| Compound | Symmetry | Case | Method | Remark | Result |
|---|---|---|---|---|---|
| (10-10) Cs2SrMnBr6 surface | P-3m1, no. 164 | 6.7 Å film | PBEsol+DMFT | - | maximum dynamically screened moment of a d shell in the paramagnetic state 4.879 μB; maximum short-time (τ = 0) d-shell moment 4.891 μB |
| (001) α-Cu3V2O8 surface | P-1, no. 2 | 12.1 Å film | DFT (PBEsol) | doubtful | surface energy γ 0.4 J m-2 |
| (010) In3Al2N3P2 surface | Cm, no. 8 | 3.6 Å film | r2SCAN meta-GGA | - | electron affinity 3.5 eV |
| NaAgC2 | P4/mmm | (110) surface, 10.5 Å film | HSE06 hybrid DFT | - | calculated band gap 2.8 eV |
| (110) FePd2Cu surface | P4/mmm, no. 123 | 7.7 Å film | EAM (force field) | - | surface energy γ 1.7 J m-2 |
| HfGe2Si3N8 | R-3m | neutral Si-on-Ge antisite, 28-atom cell, from the pure elements | DFT (PBEsol) | - | formation energy E_f -1.7 eV |
| Ta5W4Mo | P4/mmm, no. 123 | Zr_Ta (site 3 of 3), 1 in 20 | r2SCAN meta-GGA | - | cell length a 3.229 Å; unit-cell parameter c 16.15 Å; ⟨d⟩ from the doped site to its 8 NNs 2.827 Å; lattice volume change on a per-atom basis 0.483 % |
| Y2NiAl4Si2 | I4/mmm | neutral Y vacancy, 36-atom cell | HSE12s | - | density of states within about 0.4 eV of the Fermi energy 0.275 states/eV per atom |
| Lu5Sc3C6 | P1, no. 1 | - | DD-r2SCANH+SOC | - | calculated band gap 1.1 eV |
| PuMn2Si2 | I4/mmm, no. 139 | - | PBEsol+SOC | - | net magnetization 1.5 μB/atom |
| Y7Pd2Se2 | Imm2, no. 44 | - | r2SCAN meta-GGA | - | cell length a 3.905 Å; unit-cell parameter b 15.33 Å; unit-cell parameter c 9.456 Å; mass per unit volume 5.827 g/cm^3; mean nearest-neighbour distance 2.925 Å; shortest interatomic distance d_min 2.841 Å |
| RuO2 | Pa-3, no. 205 | - | BEEF-vdW | - | density of states within about 0.4 eV of the Fermi energy 0.559 states/eV per atom |